Computed values

With r²SCAN+rVV10, we obtain for potassium lead platinum bromide (KPbPtBr₆) (space group P1) a separation of the two highest valence bands in the VBM spin channel of 0.69 eV.